Computed values

| compound | case | functional | remark | electronic adsorption energy ΔE_ads, exothermic negative [eV] |
|---|---|---|---|---|
| RuCp2 adsorbed on amorphous SiO2 with 4.1 OH per nm² | coverage 0.69 × 10¹⁴ cm⁻², molecular state | HSE06-D3//r2SCAN+rVV10 | the same calculation in r2SCAN+rVV10 missed its lab check; one small patch, and a learned potential made the glass; the surface is metastable, as it has a lower form | -1.04 |